First-principles data

GeNbTe<sub>6</sub> (No. 6) (partner: Al(111)) was studied in a learned potential, on a structure that it relaxed and DFT didn't, where its work of adhesion to Al(111) by a learned potential, on a structure that it relaxed and DFT didn't equals 1.52 J/m².